| Formula | Case | Functional | Remark | Result |
|---|---|---|---|---|
| silanol-terminated SiO2(101) in the α-cristobalite structure, αOH = 4.9 OH/nm² (single silanols only) | reaction O-Si(nPr)(OMe)2* + H2O → O-Si(OH)(OMe)2* + C3H8 (co-reactant's ligand exchange; following O-H* + Si(nPr)(OMe)3 → O-Si(nPr)(OMe)2* + MeOH; the grafted Si is bonded to one O of the surface), 1.63 nm² cell | r²SCAN+rVV10 | this method missed its lab check on barriers; a higher saddle may lie on the way | forward reaction barrier from the adsorbed state 2.31 eV; ETS − E(separated reactants) 1.67 eV; reverse barrier from the adsorbed products 3.07 eV |
| hydrogen-terminated Si(001)-2×1 surface, in-plane strain −1.5% (positive = tensile) | reaction H* + H* → H2(g) (recombinative desorption; both atoms leave one Si atom) with both atoms from the first of two neighbouring top atoms that aren't dimerised (SiH-H and SiH-H), 2.29 nm² cell | ωB97M-V//r²SCAN+rVV10 with a CCSD(T) cluster correction | r2SCAN+rVV10 missed its lab check on barriers; a higher saddle may lie on the way | activation barrier 2.21 eV; reverse barrier from the adsorbed products 0.41 eV |
| β-Si3N4(0001) with 6.0 NH2 and 6.0 NH per nm² | reaction N-H* + MoCl5 → N-MoCl4* + HCl (first ligand exchange), 1.50 nm² cell | HSE06-D3(BJ)//r²SCAN+rVV10 | r2SCAN+rVV10 missed its lab check on barriers; a lower path may exist | forward reaction barrier from the adsorbed state 0.19 eV; ETS − E(separated reactants) -1.34 eV; ΔE‡_rev (referenced to an intermediate) 0.35 eV |
| H-covered Si0.5Ge0.5(100) surface (2×1, 1 H on each dimer atom) | etch step (*Ge)2Si(OH)2 + H2O(g) → (*Ge)Si(OH)3 + *GeH (H2O breaking the Si-Ge back bond; once the site has reacted with 1 H2O), at the Si that starts bonded to O at 1.64, O at 1.65, Ge at 2.38 and Ge at 2.39 Å, whose 2.38 Å bond breaks, 1.22 nm² cell | rev-vdW-DF2//r²SCAN+rVV10 | r2SCAN+rVV10 missed its lab check on barriers; one random arrangement of the alloy | ΔE‡ relative to the adsorbed reactants 1.08 eV; energy of the transition state with respect to the infinitely separated reactants 0.60 eV; activation energy of the reverse reaction 1.23 eV |
| Ge(100)-(2×1):H, one H per surface dimer atom | reaction Ge-H* + MoO2Cl2 → Ge-Cl* + MoHO2Cl (ligand's swap with surface hydrogen), 1.28 nm² cell | HSE06-D3(BJ)//r²SCAN+rVV10 | not checked against measurements | forward reaction barrier from the adsorbed state 0.83 eV; ETS − E(separated reactants) 0.16 eV; reverse barrier from the adsorbed products 0.29 eV; energetic span δE, max(Ej − Ei) with state j after state i, desorption included 1.22 eV |
| hydroxylated m-HfO2(-111) (2.3 terminal OH nm⁻², 2.3 bridging OH nm⁻²) | reaction O-MoF5* + H2O → O-MoF4(OH)* + HF (co-reactant's ligand exchange; following O-H* + MoF6 → O-MoF5* + HF; the grafted Mo is bonded to two O of the surface), 1.31 nm² cell | RPBE//r²SCAN+rVV10 | r2SCAN+rVV10 missed its lab check on barriers; a higher saddle may lie on the way; the barrier may be largely the molecule's release from another site; the reference surface relaxed to a lower form | forward reaction barrier from the adsorbed state 1.80 eV; ETS − E(separated reactants) 0.97 eV; reverse barrier from the adsorbed products 1.03 eV |